According to r²SCAN, niobium subcarbide (space group P4_2/mnm) has a volume of 14 Å³/atom. According to r2SCAN+rVV10 with HSE06 band edges, a B1 MgO(100)/orthorhombic Sb2Se3(101) stack has a valence offset (film less substrate) of -0.298 eV and a conduction offset (film less substrate) of 5.05 eV.